Computed values

Q: What does r2SCAN ΔSCF on r2SCAN+rVV10 geometries give for an F atom (bonded to Mo, and to Hf of the surface) of intact adsorbed MoF6 on hydroxylated monoclinic HfO2(001) surface (7.6 bridging OH/nm²) (coverage = 0.95/nm2) (remark: its lab check passed, but had no case like this; at best metastable, as a reacted form is lower)?
A: The core-level F 1s binding energy (from the vacuum level of the adsorbate-free surface, calibrated to one measured line) is 690.04 eV.

Task: estimate the G0W0@ωB97X-D3(BJ)//ωB97X-D3(BJ) result for gaseous TeCl(NEt2) (name: chloro(diethylamido)tellurium) (remark: not checked against measurements).
Answer: binding energy of occupied level 20 (counted from the highest, with levels of like energy grouped) 28.1 eV

Q: What does r2SCAN molecular dynamics give for one impact of a neutral 25 eV Ar atom on α-cristobalite SiO2(101) with 4.9 OCH3 per nm² (incident along the normal, aimed at a point 0.1 Å from the highest Si atom, on a line that passes 1.24 Å from H 1.9 Å above the top and 1.33 Å from C 0.8 Å above the top, slab at 0 K, depths below the host's highest atom, negative above it) (remark: one trajectory, not a mean)?
A: The distance from the projectile to its nearest atom (at 42.2 fs) is 2.25 Å, the distance from the projectile to its nearest atom (at 72.1 fs) is 2.31 Å, the distance from the projectile to its nearest atom (at 111.7 fs) is 2.34 Å, the distance from the projectile to its nearest atom (at 189.6 fs) is 2.84 Å and the distance from the projectile to its nearest atom (at 250 fs) is 3.28 Å.

Q: What does r2SCAN+rVV10 give for a C atom (in C4F6; bonded to F and 2 C, and to Ge of the surface) of reacted hexafluorobutadiene (inserted into a surface Ge-Si bond) on Si0.5Ge0.5(100) with all dimers as OH–Si–Ge–H, alternating in orientation along the row (coverage = 0.82/nm2) (remark: one random arrangement of the alloy; other products may be lower)?
A: The bond length C-F is 1.41 Å, the shortest bond length C-C is 1.49 Å, the longest bond length C-C is 1.53 Å, the bond length C-Ge (to the surface) is 2.06 Å and the height above the adsorbate-free surface's top heavy atom is 0.1 Å.